Computed values

compound	space group	system	theory	remark	result
low quartz (silicon dioxide)	-	V(O)-Mg(Si) complex, charge +1, spin 1/2, about C1 symmetry, nucleus: O with 1 Si at 1.67 Å and 1 Mg at 1.96 Å, with the most spin	HSE06	HSE06, which gave the structure, may spread the hole too far	smallest-magnitude principal value of the ¹⁷O hyperfine tensor 80.1 MHz; ¹⁷O HFC principal value Aii (second largest in magnitude) 81.3 MHz; largest-magnitude principal value of the ¹⁷O hyperfine tensor -296 MHz; core correction A1c to the ¹⁷O Fermi-contact hyperfine coupling 105 MHz
tungsten mononitride (WN)	Pm-3m	Al(N) center	PBEsol on r2SCAN geometries	not checked against measurements	solution energy of Al relative to bulk Al and N2 1.34 eV
product-side complex on the gas-phase silylation pathway from AlCl3 + SiH4 to Al(SiH3)Cl2 + HCl	-	singlet state	ωB97X-D3(BJ)	-	scissile Al–Cl bond distance 2.59 angstrom; MBO(Al–Cl) for the bond broken during the reaction 0.36; scissile H–Si bond distance 4.38 angstrom; MBO(H–Si) for the bond broken during the reaction 0.00; Al–Si distance (bond formed in the reaction) 2.41 angstrom; Mayer bond order for the aluminum–silicon bond established in the course of the reaction 0.96
reaction Ti(CH3CH(CH2)CH3)I3* + H* → TiI3* + CH3CH(CH3)CH3* on Al-terminated γ-TiAl(110)	-	-	rev-vdW-DF2	this method missed its lab check; a lower path, on which other bonds change too, may exist	Ea relative to separately adsorbed reactants 1.52 eV
zinc-blende SiGe	F-43m	B on Ge's site next to a vacancy of Si, an ordered alloy, net spin 2 μB at charge -1 and 1 μB at charge -2	r2SCAN	the spin is unsure; the pair isn't bound at some charges; such energies were too low in their lab check	vertical optical emission energy, conduction band to defect, charge -1 before capture 0.07 eV; E_opt (vertical), electron photoionization to the conduction band from charge -2 0.25 eV; vertical emission energy for recombination of a valence band hole with the defect in charge state -2 0.52 eV; vertical photoionization energy for hole emission from charge state -1 0.70 eV
amorphous form of Ga2O3	-	O atom (bonded to 3 Ga at 1.91 to 2.04 Å), defect-free, melt-quenched sample 4	LAK on r2SCAN geometries	such values missed their lab check; a learned potential made the glass	¹⁷O quadrupolar coupling constant C_Q 4.16 MHz
gas-phase dissociative electron attachment e⁻ + SnHEt3 → SnEt3⁻ + H	-	-	ωB97M-V//ωB97X-D3(BJ)	not checked against measurements	0 K thermochemical limit for the reaction 1.60 eV
amorphous form of InGaZnO4	-	O atom (bonded to 2 Ga and 2 Zn; 3.25 Å from the defect) at interstitial H (charge -1; as a hydroxyl; nearest metals Ga at 2.3 Å, Ga at 2.4 Å, Ga at 2.7 Å, Zn at 2.7 Å and Zn at 2.7 Å)	HSE06 on r2SCAN geometries	such values missed their lab check; a learned potential made the glass; the structure isn't a minimum in HSE06; it may ionize in a larger cell; metals trap two of the electrons, and in HSE06 such forms are almost never as stable as charge +1; includes a lasting rearrangement of the glass	¹⁷O quadrupolar coupling constant C_Q -3.33 MHz
amorphous In-Ga-Zn oxide (In:Ga:Zn = 1:4:1)	-	O atom (bonded to 1 In, 1 Ga and 1 Zn; to 1 In, 1 Ga and 2 Zn without the defect; 3.96 Å from the defect) at interstitial H (charge -1; as H on metal; nearest metals Ga at 1.6 Å, Ga at 1.7 Å, Ga at 2.9 Å, Ga at 3.1 Å and Ga at 3.2 Å)	r2SCAN	such values missed their lab check; a learned potential made the glass; usually not the lowest form at this charge	¹⁷O quadrupolar coupling constant C_Q 6.46 MHz; electric-field-gradient (EFG) asymmetry η 0.41
bare wurtzite ZnO(10-10)	-	reaction Zn(tfac)2* + 2 H* (on O) → Zn vacancy holding 2 H + Zn(tfac)2(g) (tfac = trifluoroacetylacetonate) at a top Zn atom (originally bonded to 3 O), 1.34 nm² cell	ωB97M-V//r2SCAN+rVV10	not checked against measurements; a state may be metastable; crowded by its periodic images	E_des of the etch product 3.32 eV
free pair of neutral arsenic and ruthenium atoms	-	lowest-energy electronic solution found, head-on encounter, energy as ECM	scalar-relativistic MP2	not checked against measurements	distance of closest approach at 3000 eV 0.453 angstrom
decomposition of chemisorbed or physisorbed C2H6 to surface-bound C2H5 and H on N/Ti-terminated TiN(100)	-	-	harmonic transition-state theory on optB88-vdW//rev-vdW-DF2	the same calculation in rev-vdW-DF2 missed its lab check on barriers	base-10 logarithm of the forward reaction rate constant in s⁻¹ at 200 °C -3.4; base-10 logarithm of the forward reaction rate constant in s⁻¹ at 300 °C -0.8; base-10 logarithm of the forward reaction rate constant in s⁻¹ at 400 °C 1.0; base-10 logarithm of the per-site reverse rate constant in s⁻¹ at 300 °C and unit coverages 7.4; log10 of the reaction probability per gas-surface collision at 300 °C -12.5
RuCp2 adsorbed on bare Pd(111)	-	coverage 0.95 per nm², intact	rev-vdW-DF2	-	shortest C-Pd bond length between adsorbate and surface 2.51 angstrom
silicon (Si)	-	Re(i) center, charge -1, spin 1, about Td symmetry, nucleus: Si with 4 Si at 2.35 to 2.38 Å and 1 Re at 2.71 Å, 2.71 Å from the atom with the most spin, mean of 6 alike	PBEsol on HSE06 geometries	sensitive to the k-mesh; rough, as it's sensitive to the k-mesh; the isotropic part lacks core polarization	isotropic HFCC of ²⁹Si 3.03 MHz; silicon-29 dipolar hyperfine coupling constant (A∥ − A_iso)/2 -0.12 MHz
C on O's site in a stack of amorphous HfO2 and amorphous SiO2 between TiN(001) electrodes with 1.7 more O per nm²	-	site 2.1 Å from the electrode's outer plane (interface 1, amorphous HfO2), 2 Hf + 1 Ti neighbours, 8.6×10¹³ /cm²	HSE06	one site in one model; includes a wider rearrangement of the stack; only its sign was checked against measurements	ΔΦB,n (> 0 when the effective work function increases) 0.00 eV
reaction Co(EtCp)2(g) + 2 SiH4(g) → CoSi2(s) + 2 cyclo[C(CHCH3)CHCHCHCH](g) + 5 H2(g)	-	-	ωB97M(2) with measured sublimation enthalpies and rev-vdW-DF2's formation energy of the solid	the same calculation in ωB97M-V missed its lab check	ΔH_rxn(298 K) 1.57 eV
pristine rutile TiO2(110) after substitution of 2 Br for each of 0.9 O/nm²	-	reaction O(surface) + 2 HBr(g) → 2 Br(surface) + H2O(g), periodic surface cell, 1.15 nm² in area	RPBE//r2SCAN+rVV10	not checked against measurements; a rebuilt layer, which a real surface needn't reach; sensitive to the slab's thickness	mean reaction energy between zero coverage and this coverage -0.50 eV
the reaction Ti(CH3CH(CH2)CH3)F3* + H* → TiF3* + CH3CH(CH3)CH3* on Al-terminated Al3Ti(110)	-	-	RPBE//rev-vdW-DF2	-	Ea relative to separately adsorbed reactants 0.44 eV
asymmetric 50.1° grain boundary (2 -3 0)/(-2 8 -7) (Σ39) in L12 Al3Sc	-	-	r2SCAN + Landauer transport	this method missed its lab check on pure metals' clean boundaries	specific resistance (resistance × area) 1.80 fΩ m²; electron reflection coefficient R (mean), (2 -3 0) side incidence 50.8 %; electron reflection coefficient R (mean), (-2 8 -7) side incidence 50.5 %; Landauer G/A 0.2808 ×10¹⁵ S/m²
ordered InAs0.25P0.75	P-43m	F(P) center, alloy with ordered site occupancies	r2SCAN+rVV10	-	Bader charge of the F atom in charge state +2 -0.81 e; Bader charge of the F atom in charge state 0 -0.83 e
gaseous BMe(OMe)⁺	-	singlet, cation of: methoxo(methyl)boron	ωB97X-D3(BJ)	-	net atomic charge of boron in the Hirshfeld scheme 0.52 e; Hirshfeld (stockholder) charge of the coordinated methyl group 0.21 e; sum of Hirshfeld atomic charges over the OCH3 ligand 0.27 e
Ru (0001), bare	-	reaction Mo(NtBu)2(NMe2)2 → C12H29MoN4* + H* (by C-H scission; Mo(NtBu)2(NMe2)2 = bis(tert-butylimido)bis(dimethylamido)molybdenum), 1.57 nm² of surface per supercell	r2SCAN+rVV10	not checked against measurements	ΔE, separated reactants → adsorbed products, annealed surface -4.77 eV
Cu (111), bare	-	reaction Ru(EtCp)2 → Ru(EtCp)* + EtCp* (Ru(EtCp)2 = bis(ethylcyclopentadienyl)ruthenium) at a full inhibitor layer of 1-hexyne (bound by BuCCH → C6H9* + ½ H2; 6.1 per nm²), in-plane cell area 1.48 nm², pressure of the gas 10 Pa	transition-state theory on optB88-vdW//r2SCAN+rVV10	not checked against measurements; a structure isn't fully relaxed; a surface atom is drawn up, over an unknown barrier; from a constrained structure, not a true saddle; its electronic state is in doubt; with estimated vibrations	log10 of the rate constant from the adsorbed state in s⁻¹ at 250 °C -38.8
single tungsten adatom on the (110) surface of molybdenum whose outermost layer is 25 at.% tungsten	-	-	r2SCAN+rVV10	this method missed its lab check on metal adatoms; the added element's arrangement is assumed	adatom adsorption energy E_ads (gas-phase atom as zero, negative if bound) -6.581 eV